r²SCAN run on LiBGeS4 (I-4), ordered, space group I-4, 78% unlike pairs finished: configurational energy relative to the ordered I-4 structure containing 100% unlike pairs = 35.98 meV per atom